At the r²SCAN level, Fe<sub>3</sub>W<sub>4</sub>N<sub>8</sub> in C2/m, no. 12 shows a density of states at the Fermi level of 0.27 per eV per atom. At the r²SCAN+rVV10 level, C<sub>3</sub>H<sub>7</sub>O<sub>8</sub>Yb in P-1, no. 2 shows a valence-band effective DOS at room temperature of 1.7e+21 cm⁻³, a separation of the two highest valence bands in the VBM spin channel of 0.00 eV and an E<sub>VBM</sub> − E<sub>VBM</sub>(opposite spin) of 0.26 eV. According to r²SCAN+rVV10, La4IrAsTe2 in P2/m has an average Bader charge of La of 1.57 e, an average Bader charge of Ir of -1.99 e, an average Bader charge of As of -1.72 e and an average Bader charge of Te of -1.29 e. According to r²SCAN, LaHfSbO<sub>6</sub> in P312, no. 149 has an atomic volume of 14.4 A^3/atom.